First-principles data

According to DD-r2SCANH with spin-orbit coupling, KBiF6 (potassium bismuth fluoride) in Fm-3m has a calculated band gap of 10.32 eV.
At the r2SCANh level, K2Na(NO3)3 in P31 shows a calculated band gap of 4.70 eV.
According to r²SCAN, ThNiBe intermetallic in Pnma has a calculated band gap of 0.00 eV.
At the PBE level, Na2MnVF6 (sodium manganese vanadium fluoride) in P21/c shows a calculated band gap of 0.70 eV.